crystal & symmetry & functional & result \\
\hline
LaAu$_4$Zn$_2$Al & R$\bar{3}$m & r²SCAN & zinc 3d occupation number per atom 10; occupied Zn 3d band center relative to the Fermi level -7.62 eV; aluminum 3p occupation number per atom 2.7; occupied Al 3p band center relative to the Fermi level -4.53 eV \\
CrPd2Pt8 & C2/m & r²SCAN & ρ × λ (worst axis) 14.7 ×10⁻¹⁶ Ω m² \\
Mg$_9$Sn$_5$ & R$\bar{3}$ & r²SCAN & formation enthalpy -0.21 eV per atom \\
Y6BiSb2Te3 & C2/m & r²SCAN+rVV10 & calculated E$_{gap}$ 0.00 eV \\